- freestanding (-101)-oriented monoclinic Hf0.5Zr0.5O2 (P21/c) thin film with a thickness of 5 cation layers, alternating Hf and Zr planes, bare surfaces: one-shot HSE06 on r2SCAN+rVV10 orbitals and geometries (remark: this method missed its lab check; the k-mesh can miss a band edge) ionization energy (IE) from the bulk VBM to the higher of the two faces' vacuum levels 7.84 eV, ionisation energy I from bulk E_v at the face with lower E_vac 7.79 eV